First-principles data

At the DFT (PBEsol) level, the band of the O-H stretch of OH bonded to Hf (one mode per cell) at the reacting site after the step O-H* + O-Hf(OH)3* → (O)2Hf(OH)2* + H2O (earlier: HfCl4 binds at O-H and loses Cl as HCl, then H2O replaces the grafted group's Cl with OH, releasing HCl (three times)) on hydroxylated α-Al₂O₃(0001) surface with 15.3 bridging OH groups per nm² (computational cell 1.4 nm² in area) (remark: not checked against measurements; the product may have lower forms; rough, from few k-points) shows an in-plane IR intensity per cell (x + y) of 7.7 km/mol.
According to rev-vdW-DF2//r²SCAN+rVV10, the reaction F(g) → F(surface) on F/Pd(111) with 1.3 F atoms nm⁻² adsorbed on the originally clean surface (periodic surface cell, 0.79 nm² in area) (remark: r2SCAN+rVV10 missed its lab check; its electronic state is in doubt; r2SCAN+rVV10's magnetism here may be an artefact) has a coverage-averaged reaction energy, 0 → this coverage of -3.34 eV.
At the hybrid DFT (HSE06) level, Si on Al's site next to a vacancy of N in wurtzite AlN (P63mc) (charge -1, spin 1/2, about Cs symmetry, nucleus: Si with 3 N at 1.83 to 1.87 Å, part of the defect, 2.78 Å from the atom with the most spin) (remark: the isotropic part lacks core polarization) shows an isotropic HFCC of ²⁹Si of 19.2 MHz and an A_dip(²⁹Si) (A∥ = A_iso + 2A_dip) of -3.16 MHz.
According to LAK on r²SCAN geometries, a Zn atom (with a share of the trapped electrons; neighbours O at 1.99, 2.05 and 2.10 Å; nearest metal Zn at 2.61 Å; 1.9 Å from the defect) at an O vacancy holding one H (charge -1; as H on metal; the missing O was bonded to 4 Zn; nearest metals Zn at 1.9 Å, Zn at 2.0 Å, Zn at 2.1 Å, Zn at 2.2 Å and Zn at 3.4 Å) in amorphous gallium zinc oxide with an atomic Ga:Zn ratio of 1:5 (remark: such values missed their lab check; a learned potential made the glass; it may ionize in a larger cell; metals trap two of the electrons, and in HSE06 such forms are almost never as stable as charge +1) has a C_Q (e²qQ/h) of ⁶⁷Zn of 11.7 MHz and an asymmetry parameter η of the electric field gradient tensor of 0.85.
At the RPBE//rev-vdW-DF2 level, CF* decomposition to C* and F* over iodine-covered Ru(0001) (5.9 I adatoms per nm²) (slab area 1.02 × 10⁻¹⁴ cm² per cell) (remark: not checked against measurements) shows a reaction energy for separately adsorbed reactants and products of -0.06 eV.
At the hybrid DFT (HSE06) level, N on Si's site with added H near the interface of nitrided SiO2 on Si(001) (4.2 Å into the Si from interface 1) (remark: one site in one model; shallow levels aren't counted) shows a most stable charge state over the full Si bandgap of 0.00 e.
At the hybrid DFT (HSE06) level, a substitutional sulfur impurity at the oxygen site next to a substitutional magnesium impurity at the hafnium site in baddeleyite-type hafnia (charge +1, spin 1/2, on the O site with 3 Hf at a mean 2.08 Å, about C1 symmetry, nucleus: Mg with 6 O at 2.00 to 2.47 Å and 1 S at 2.43 Å, part of the defect, 2.43 Å from the atom with the most spin) (remark: this charge is never the stable one) shows a Voronoi spin population of the atom of -0.001 electrons.
According to PBEsol ΔSCF on r²SCAN geometries, a substitutional calcium impurity at the gallium site next to a substitutional boron impurity at the gallium site in gallium nitride (GaN) (charge -1, atom: B with 3 N at 1.46 to 1.56 Å, part of the defect) (remark: such values missed their lab check, which had only other elements) has a B 1s binding energy minus that of boron substituting for gallium in charge state 0 of -0.80 eV.
According to r²SCAN molecular dynamics, the recoil ejection of F from the surface of aluminum (100) (clean starting surface, added fluorine coverage 0.8 nm⁻²) (single trajectory, topmost F bonded to 2 Al atoms of the slab and given 5.873 eV of kinetic energy along the outward normal, 1.27 nm² supercell, T = 0 K) (remark: the fragment may still share charge with the slab where its flight was stopped) has a displacement of F along the outward surface normal after 7.15 fs of 0.54 Å, a displacement of F along the outward surface normal after 15.15 fs of 1.07 Å, a displacement of F along the outward surface normal after 22.84 fs of 1.51 Å, a displacement of F along the outward surface normal after 33.65 fs of 2.05 Å, a displacement of F along the outward surface normal after 46.44 fs of 2.58 Å and a displacement of F along the outward surface normal after 58.4 fs of 3.03 Å.
At the DD-RSH-CAM level, Pb on Mg's site in MgZn7Se8 (F-43m) (an ordered alloy) (remark: spin-orbit coupling matters here, and is left out) shows a trap level E_t − E_v (+/2+) of 1.01 eV, a trap depth E_c − E_t (+/2+) of 2.19 eV, a trap level E_t − E_v (0/+) of 1.53 eV and a trap depth E_c − E_t (0/+) of 1.67 eV.
According to DFT (PBEsol), the band of the antisymmetric C-H stretch of CH3 bonded to N (the lower in wavenumber of 2 such; 7 modes per cell) at the reacting site before the step O-Mo(NMe2)3* → O-MoH(NMe2)2* + MeN=CH2 (earlier: Mo(NMe2)4 binds at O-H and loses NMe2 as HNMe2) on α-cristobalite SiO2(101) with 4.9 single silanols per nm² (1.6 nm² cell) (remark: such values missed their lab check in r2SCAN+rVV10) has a harmonic vibrational frequency (intensity-weighted average) of 2951 cm⁻¹.
According to DFT (r2SCAN), Cl on Te's site next to Na on Cd's site in zinc-blende CdTe (F-43m) (charge 0) (remark: such values missed their lab check, which had only other elements) has an initial-state Cd 3d core-level shift (CLS) in binding energy vs. pristine bulk, mean over 3 atoms 3.4 Å from the defect centre of 0.25 eV, an initial-state Te 3d core-level shift (CLS) in binding energy vs. pristine bulk, mean over 3 atoms 3.9 Å from the defect centre of -0.45 eV, an initial-state Te 3d core-level shift (CLS) in binding energy vs. pristine bulk, mean over 5 atoms 4.7 Å from the defect centre of 0.09 eV, an initial-state Te 3d core-level shift (CLS) in binding energy vs. pristine bulk, mean over 3 atoms 5.4 Å from the defect centre of 0.12 eV and an initial-state Cd 3d core-level shift (CLS) in binding energy vs. pristine bulk, mean over 2 atoms 6.3 Å from the defect centre of -0.14 eV.
At the DFT (r2SCAN) level, an O atom (bonded to 4 Zn; 3.88 Å from the defect) at interstitial H (charge +1; as a hydroxyl; nearest metals Zn at 2.4 Å, Ga at 2.5 Å, In at 2.7 Å, In at 2.7 Å and In at 3.0 Å) in amorphous 5:1:6 indium-gallium-zinc oxide (remark: such values missed their lab check; a learned potential made the glass; includes a lasting rearrangement of the glass) shows a ¹⁷O quadrupole coupling constant (C_Q) of 2.58 MHz and an asymmetry parameter η of the electric field gradient tensor of 0.40.
At the r²SCAN + harmonic transition-state theory level, a threefold-coordinated Ge with two Si and one Ge neighbours and an unpaired dangling bond, near SiO₂ on relaxed Si₀.₅Ge₀.₅(001) (1.4 Å into the Si0.5Ge0.5 from interface 1, total charge +1, reaction: Ge-H → bare Ge + H in a nearby bond) (remark: one path at one site in one model; only H's modes are counted; no tunnelling; the same calculation in HSE06 missed its lab check) shows a reverse H/D kinetic isotope effect at 125 °C of 1.7 and a reverse H/D kinetic isotope effect at 400 °C of 1.5.
According to PBEsol on r²SCAN geometries, interstitially incorporated Co in amorphous Ga₂O₃ (total charge +3, E_F halfway between the band edges, sample mean over cells with the metal at each cell's lowest-energy site) (remark: not checked against measurements; a learned potential made the glass) has a solution energy with bulk cobalt as the reference state of -0.30 eV and an E_sol (ref. free Co atom) of -6.12 eV.
According to r²SCAN+rVV10, a surface O atom (bonded to H and In, and to In of the adsorbate; 0.4 Å above the adsorbate-free surface's top heavy atom) beside intact adsorbed (3-dimethylaminopropyl)dimethylindium on amorphous InGaZnO₄ with a surface OH density of 6.9 nm⁻² (θ = 0.86 nm⁻²) (remark: one small patch, and a learned potential made the glass; the surface is metastable, as it has a lower form; partly dissociated, with a bond stretched by over 18%; a bond of the surface opens) has an O–H bond length of 0.97 Å, an O–In bond length of 2.09 Å and an O–In bond length to the adsorbate of 2.26 Å.
At the r²SCAN on HSE06 geometries level, a substitutional antimony atom next to a substitutional gold atom in silicon (Si) (charge -1, spin 1/2, about Cs symmetry, nucleus: Sb with 3 Si at 2.53 Å and 1 Au at 2.64 Å, part of the defect, 2.64 Å from the atom with the most spin) (remark: the isotropic part lacks core polarization; in a test radical the isotropic part was over 25% off the all-electron value) shows a ¹²¹Sb Fermi contact hyperfine constant of -74.0 MHz and an anisotropic HFCC A_dip(¹²¹Sb) (with A∥ = A_iso + 2A_dip) of -2.11 MHz.
According to PBEsol on r²SCAN geometries, a substitutional beryllium impurity at the silicon site in tungsten disilicide (WSi₂) (I4/mmm, no. 139) (remark: not checked against measurements; may not be converged with the cell's size) has a solution energy of Be relative to bulk Be and bulk Si of 0.41 eV.
At the DFT (r2SCAN) level, praseodymium-doped tetragonal Hf₀.₅Zr₀.₅O₂ (space group P42/nmc) with Pr on 18.8% of its cation sites and compensating vacancies on 4.69% of its O sites (fully relaxed, single Hf₁₃Zr₁₃Pr₆O₆₁ SQS) (remark: not checked against measurements; the tetragonal cell is distorted, and is tetragonal only on average; nearer to cubic than to tetragonal) shows a shortest pseudocubic lattice parameter of 5.182 Å, a middle pseudocubic lattice parameter of 5.193 Å and a length of the longest pseudocubic cell edge of 5.216 Å.
At the rev-vdW-DF2//r²SCAN+rVV10 level, the reaction Cl(g) → Cl(surface) on initially bare Ir(100), after adsorbing 20.4 Cl per nm² (1.18 nm² cell) (remark: r2SCAN+rVV10 missed its lab check; a rebuilt layer, which a real surface needn't reach; r2SCAN+rVV10's magnetism here may be an artefact) shows a coverage-averaged reaction energy, 0 → this coverage of -2.48 eV.
According to DFT (r2SCAN), lithium at an interstitial site next to a substitutional nitrogen impurity at the oxygen site in zinc oxide (ZnO) (global-minimum configuration found for each charge state) (remark: not checked against measurements) has a minimum principal component of the elastic dipole tensor for q = 0 (positive = expansive) of 4.9 eV, an intermediate principal elastic dipole component, charge 0 (sign convention: positive = expansive) of 5.0 eV and an elastic dipole tensor, max. principal value (q = 0, > 0 for expansion) of 5.8 eV.
According to r²SCAN on r²SCAN+rVV10 geometries, a C atom (bonded to H, C and N; 2.9 Å above the adsorbate-free surface's top heavy atom) of intact adsorbed imidazole on hydroxyl-covered monoclinic ZrO₂(1̄11) with a bridging OH density of 4.5 × 10¹⁴ cm⁻² (θ = 0.75 nm⁻²) has a ground-state q_Bader(C) of 0.19 e, a C Bader charge (core-hole state, incl. hole charge) of -0.76 e and an extra electrons in the adsorbate's Bader volumes with the core hole relative to the ground state (overestimate of charge transfer) of 0.11.
According to RPBE ΔSCF on r²SCAN+rVV10 geometries, a C atom (in C2H5Zn; bonded to 2 H, C and Zn) of the adsorbed product of the step ZnEt2 → ZnEt* + Et* on clean TiN(100) surface (θ = 0.86 nm⁻²) (remark: its lab check passed, but had no case like this; the product may have lower forms) has a C 1s BE (vs. E_F, one-point calibration to experiment) of 283.92 eV.
At the r²SCAN on HSE06 geometries level, hydrogen at an interstitial site in zircon (ZrSiO₄) (charge 0, spin 1/2, about C1 symmetry, nucleus: O with 1 Si at 1.61 Å and 2 Zr at 2.19 Å, 2.19 Å from the atom with the most spin) (remark: this charge is never the stable one; the sign means little, as η is near 1) shows an eQV_zz/h at the ¹⁷O nucleus of -2.50 MHz.